transition-state theory on HSE06-D3(BJ)//r²SCAN+rVV10 gives the reaction O-H* + MoF6 → O-MoF5* + HF on amorphous Ta2O5 with 4.7 OH per nm² (1.27 nm² cell, gas at 10 Pa) (remark: r2SCAN+rVV10 missed its lab check on sticking probabilities; a lower path may exist; a proton moves first, over the path's highest saddle; one patch of a glass that a learned potential made; other bonds change too; the slab has a lower form) a log10 of the reverse rate constant in s⁻¹ at 250 °C of 6.3 and a log10 of the reactive sticking probability at 250 °C of 0.0.
scalar-relativistic r²SCAN predicts that a neutral O atom interacting with a neutral Na atom in vacuum (lowest-energy electronic state found) has a HOMO eigenvalue at an interatomic distance of 0.07 Å of -2.05 eV, a HOMO eigenvalue at an interatomic distance of 0.1 Å of -2.05 eV, a HOMO eigenvalue at an interatomic distance of 0.125 Å of -1.65 eV, a HOMO eigenvalue at an interatomic distance of 0.15 Å of -3.14 eV, a HOMO eigenvalue at an interatomic distance of 0.2 Å of -8.27 eV and a HOMO eigenvalue at an interatomic distance of 0.25 Å of -7.24 eV.